Calculated properties

1. Co2 Li1 O4 [C2/c, No. 15], element: Li: r2SCAN+U energy above rivals once emptied of Li 227 meV per atom
2. Fe1 Li1 Ni1 O8 V2 [P-1, No. 2], element: Li: r²SCAN energy above rivals once emptied of Li 46 meV per atom